TaRh [P21/m] was studied in r2SCAN, where its electronic DOS in a window of about ±0.2 eV centered on the Fermi energy equals 0.629 states/eV per atom, its avg. Fermi velocity vF equals 4.809 10⁵ m/s, its Drude ħω_p (rms average over x, y and z) equals 5.360 eV and its bulk resistivity × MFP, directional mean equals 9.635 10⁻¹⁶ Ω m². Within HSE06, Mo2N [P-31m] (on the lattice of Ta2N) is found to have an electronic DOS in a window of about ±0.2 eV centered on the Fermi energy of 0.493 states/eV per atom. Heusler MgNi2In [Fm-3m] was studied in PBEsol, where its electronic DOS in a window of about ±0.2 eV centered on the Fermi energy equals 0.597 states/eV per atom, its avg. Fermi velocity vF equals 5.698 10⁵ m/s, its Drude ħω_p (rms average over x, y and z) equals 6.633 eV and its bulk resistivity × MFP, directional mean equals 7.470 10⁻¹⁶ Ω m². Within LDA, SnPbGe2 [P-4m2] is found to have an electronic DOS in a window of about ±0.2 eV centered on the Fermi energy of 0.109 states/eV per atom. Within PBE0, MgPb2S2Se [I4/mmm] is found to have a median optical transition energy of 4.901 eV. Zr2Ta2Au [I4/mmm] was studied in PBEsol, where its lowest ω_opt(Γ) (< 0 if imaginary) equals 74.18 cm-1, its 300 K lattice-scattering resistivity in the basal plane equals 34.28 μΩ·cm, its ρc (phonon-limited, 300 K) equals 46.42 μΩ·cm, its electron-phonon coupling strength λ equals 0.671 and its mean free path le of conduction electrons at 300 K equals 3.225 nm. K2NiF4-type Ca2SiO4 (+2% biaxial strain in (100), no Poisson relaxation) was studied in r2SCAN+D4 (remark: without LO-TO splitting), where its highest optical phonon frequency at Γ equals 740 cm-1. Within r2SCAN, AlGa3Si2O10 [Pnn2, no. 34] is found to have an average ε∞ of 2.939 and a static refractive index n(0) averaged over directions of 1.714.